formula, case, functional, remark, areal density of contacts from the film's Zn to the electrode's Cu [per nm²], shortest length of contacts from the film's Zn to the electrode's Cu [Å], mean length of contacts from the film's Zn to the electrode's Cu [Å], areal density of contacts from the film's Mg to the electrode's Cu [per nm²], shortest length of contacts from the film's Mg to the electrode's Cu [Å], mean length of contacts from the film's Mg to the electrode's Cu [Å]
"w-Zn₀.₆₇Mg₀.₃₃O(0001) capacitor (Cu(111) electrodes, shorted, V = 0)", "film 8 cation planes thick, ordered alloy, zigzag chains of the rarer cation, fcc Cu coherently strained to the film, abrupt single-domain model, interface toward which P points", r²SCAN+rVV10, not checked against measurements, 19.6, 2.49, 2.68, 12.2, 2.70, 2.96